Calculated properties

ZrNbMoN<sub>3</sub> (P-3m1), Ti<sub>Mo</sub>, 1 in every 8 substituted by r2SCAN+D3(BJ) => substitution energy E<sub>sub</sub> -3.8 eV
ordered Sc<sub>0.5</sub>Ga<sub>0.5</sub>N (P3m1), Sn<sub>Ga</sub>, 1 in every 9 substituted by DFT-r2SCAN => substitution energy E<sub>sub</sub> 2.3 eV
PdNb<sub>2</sub>Te<sub>6</sub>, Mo<sub>Nb</sub> in a sheet, 1 in every 6 substituted by PET-OMAD-S (machine-learned potential) => substitution energy E<sub>sub</sub> 1.0 eV
Sc<sub>2</sub>Ga<sub>3</sub>AlN<sub>6</sub> (C2/m), P<sub>N</sub> (next to 2 Al, 1 Ga and 3 Sc), 1 in every 18 substituted by DFT-r2SCAN => substitution energy E<sub>sub</sub> 4.0 eV
D0c Pt<sub>3</sub>Al, Pb<sub>Al</sub>, 1 in every 8 substituted by PET-OMat-S (machine-learned potential) => substitution energy E<sub>sub</sub> 2.7 eV
ordered Cd<sub>0.75</sub>Zn<sub>0.25</sub>S<sub>0.75</sub>Te<sub>0.25</sub> (R3m), Se<sub>Te</sub>, 1 in every 4 substituted by PET-OMAD-S+D3(BJ) (machine-learned potential) => substitution energy E<sub>sub</sub> -0.7 eV
chalcopyrite lithium aluminum telluride, Co<sub>Al</sub>, 1 in every 10 substituted by MACE-MPA-0 (machine-learned potential) => substitution energy E<sub>sub</sub> 2.3 eV
ordered Hf<sub>0.25</sub>Zr<sub>0.5</sub>Ti<sub>0.25</sub>Te<sub>2</sub> (P2/m), Br<sub>Te</sub> (next to 1 Ti and 2 Zr), 1 in every 16 substituted by r2SCAN+D3(BJ) => substitution energy E<sub>sub</sub> -1.0 eV
RhCo<sub>5</sub>Ni<sub>4</sub> (P1), Pd<sub>Ni</sub> (site 2 of 4), 1 in every 12 substituted by DFT (LDA) (remark: doubtful: it includes the strain energy of another functional's geometry) => substitution energy E<sub>sub</sub> 0.4 eV
In4Ga3Sb7 (Cm), Ge substituting for In (site 1 of 4), 1 in 12 by DFT-HSE06 (remark: doubtful) => substitution energy E<sub>sub</sub> 1.1 eV
montebrasite (LiHAlPO5), point defect Si_Al (site 1 of 2), 1 in 4 by DFT-r2SCAN => substitution energy E<sub>sub</sub> 6.1 eV
L12 NbRu<sub>3</sub> (Pm-3m), Cd<sub>Nb</sub>, 1 in every 8 substituted by SevenNet-0 (machine-learned potential) => substitution energy E<sub>sub</sub> 2.1 eV
Cu2CdSnTe4 (I-42m), Se substituting for Te, 1 in 16 by WC (remark: doubtful: it includes the strain energy of another functional's geometry) => substitution energy E<sub>sub</sub> -0.3 eV
HgZnSn2Sb4 (I-4), In substituting for Sn (site 2 of 2), 1 in 8 by PET-OMat-S (machine-learned potential) => substitution energy E<sub>sub</sub> 0.0 eV
calcium titanate-type magnesium aluminate, H<sub>O</sub> (next to 4 Al), 1 in every 40 substituted by SCAN+rVV10 (remark: doubtful: it includes the strain energy of another functional's geometry) => substitution energy E<sub>sub</sub> 8.2 eV
ordered HfS<sub>0.5</sub>Se<sub>1.5</sub>, Sb<sub>Se</sub> (site 1 of 3) in a sheet, 1 in every 18 substituted by DFT-HSE06 (remark: doubtful) => substitution energy E<sub>sub</sub> 3.2 eV
La<sub>2</sub>MoO<sub>6</sub> (I4<sub>1</sub>/acd), Se<sub>O</sub> (4-fold site), 1 in every 24 substituted by DFT (LDA) (remark: doubtful: it includes the strain energy of another functional's geometry) => substitution energy E<sub>sub</sub> 5.7 eV
Pd<sub>2</sub>Au<sub>2</sub>Al (I4/mmm), In<sub>Al</sub>, 1 in every 5 substituted by DFT-HSE06 => substitution energy E<sub>sub</sub> 1.3 eV
ordered PbS<sub>0.25</sub>Se<sub>0.5</sub>Te<sub>0.25</sub> (R3m), Na<sub>Pb</sub> (next to 3 Se and 3 Te), 1 in every 16 substituted by DFT-HSE06 (remark: doubtful: it includes the strain energy of another functional's geometry) => substitution energy E<sub>sub</sub> -0.3 eV
silver tetracyanoborate (P-43m), Cl<sub>C</sub>, 1 in every 12 substituted by SevenNet-l3i5 (machine-learned potential) => substitution energy E<sub>sub</sub> 2.7 eV
Sc<sub>2</sub>Ru<sub>12</sub>P<sub>7</sub> (P-6), Se<sub>P</sub> (7-fold site), 1 in every 14 substituted by DFT-PBEsol => substitution energy E<sub>sub</sub> 1.8 eV
spinel zinc gallate (Fd-3m), Ti<sub>Zn</sub>, 1 in every 4 substituted by BEEF-vdW (remark: doubtful: it includes the strain energy of another functional's geometry) => substitution energy E<sub>sub</sub> -0.6 eV
ordered Zr<sub>0.5</sub>Ti<sub>0.5</sub>As (P6<sub>3</sub>mc), Mn<sub>Ti</sub>, 1 in every 8 substituted by PET-OMat-S (machine-learned potential) => substitution energy E<sub>sub</sub> 1.9 eV
Pb<sub>4</sub>SnSe<sub>2</sub>Te<sub>3</sub> (C2/m), Bi<sub>Te</sub> (site 2 of 2), 1 in every 9 substituted by DFT-PBEsol => substitution energy E<sub>sub</sub> 1.4 eV
baddeleyite-type TaNO, As<sub>N</sub>, 1 in every 16 substituted by rev-vdW-DF2 (remark: doubtful: it includes the strain energy of another functional's geometry) => substitution energy E<sub>sub</sub> 6.4 eV
CaAu2Ge2 (I4/mmm), Al substituting for Ge, 1 in 10 by DFT-r2SCAN => substitution energy E<sub>sub</sub> -0.5 eV
ZrPdAg (P4/nmm), Mo<sub>Zr</sub>, 1 in every 8 substituted by DFT-r2SCAN => substitution energy E<sub>sub</sub> 1.2 eV
La<sub>4</sub>Au<sub>3</sub>Ag (Pm), Cd<sub>Ag</sub>, 1 in every 4 substituted by DFT-PBEsol => substitution energy E<sub>sub</sub> 0.1 eV
perovskite SrHfS3 (Pnma), Pb substituting for Sr, 1 in 8 by MACE-MPA-0 (machine-learned potential) => substitution energy E<sub>sub</sub> 3.6 eV
ordered Ga<sub>0.8</sub>Al<sub>0.2</sub>N (Imm2), As<sub>N</sub> (next to 4 Ga), 1 in every 25 substituted by TM (remark: doubtful: it includes the strain energy of another functional's geometry) => substitution energy E<sub>sub</sub> 2.9 eV
Nb4NiAs (P4/mcc), Ti substituting for Nb, 1 in 16 by DFT-HSE06 => substitution energy E<sub>sub</sub> -0.3 eV
GaAlO<sub>3</sub> (Cm), Pb<sub>Ga</sub> (site 2 of 3), 1 in every 9 substituted by PET-OMat-S (machine-learned potential) => substitution energy E<sub>sub</sub> 3.2 eV